DFT results

Compound & Symmetry & Case & Theory & Remark & Work function [eV] \\
\hline
HfPtCuIn & F-43m & (110) surface, 9.1 Å film & r2SCAN+SOC & - & 4.3 \\
ordered Hf0.5Zr0.5Zn2 & - & slab cut parallel to the (100) plane, about 8 Å thick ({11-20} on the underlying hexagonal axes), with Cd for the outermost Zn & HSE06 & - & 4.7 \\
calcium tantalum germanide (CaTaGe) & P4/nmm & (101) face, 10.8 Å film & AM05 & - & 1.7 \\
intermetallic RhNiCu4 & P4/mmm & (110) face, 7.3 Å film & PBEsol & - & 4.9 \\
intermetallic PdGa3 & - & slab cut parallel to the (100) plane, about 8 Å thick, with Si for the outermost Ga & r2SCAN & - & 4.7 \\
Nb4Mo3Ru2 & P-3m1 & (10-10) surface, 7.7 Å film & MS-PBEl & - & 3.8 \\
francium copper arsenide (FrCuAs) & C2/m & (010) face, 6.2 Å film & PBEsol & - & 3.2 \\
FePd3Cu & Cmcm & (110) surface, 7.6 Å film & PBEsol & - & 4.7 \\
intermetallic Rh4Pt5Zn & P4/mmm & (101) face, 8.1 Å film & PBEsol & - & 5.0 \\
Y2CuAl3 & P63/mmc & (10-10) surface, 4.8 Å film & PBEsol & - & 3.2 \\
intermetallic YHfNi & P4/nmm & (101) face, 14.6 Å film & HSE12 & - & 2.8 \\
intermetallic CoAg2Cu2 & I4/mmm & (101) face, 8.1 Å film & PBEsol & - & 4.5 \\
intermetallic AuAg4Sn & - & slab cut parallel to the (010) plane, about 9 Å thick (on the ordered crystal's own axes), with In for the outermost Sn & HSEsol & - & 4.1 \\
Ti4InGeN2 & P-6m2 & (11-20) face, 7.6 Å film & PBEsol & - & 3.6 \\
NiAg2Al4 & I4mm & (100) surface, 5.7 Å film & HSEsol & doubtful: the cells may differ in a second way, such as a distortion that only some of them made, so their differences needn't come from the stated change & 4.3 \\
intermetallic Ru2CuAl3 & P4/nmm & (100) face, 4.2 Å film & v2-sregTM & - & 4.6 \\